- HfAu2Zn3 (P6/mmm): DFT-r2SCAN reflectance at a wavelength of 450 nm 47 %, reflectance at a wavelength of 550 nm 50 %, reflectance at a wavelength of 633 nm 56 %, reflectance at a wavelength of 650 nm 57 %